Simulation summary

[DD-PBE0 on HSE06 geometries] wurtzite aluminum nitride, Pt(Al) center, charge -2, spin 1/2, about C1 symmetry, nucleus: Al with 4 N at 1.80 to 1.91 Å, 3.0 Å from the atom with the most spin: e²qQ/h of ²⁷Al = -6.82 MHz, Voronoi spin population of the atom = 0.011 electrons